First-principles data

At the r²SCAN+rVV10 level, P/InAs(110) (single adatom, bare surface) (remark: the adatom is metastable, as it's lower once it enters or rearranges the surface) shows a distance to the nearest As atom (at its lowest site) of 2.30 Å, a height above the clean surface's outermost atom (at its lowest site) of 0.88 Å, a Bader charge (at its lowest site) of -0.46 e and a magnitude of its Hirshfeld spin moment (at its lowest site) of 0.52 μB.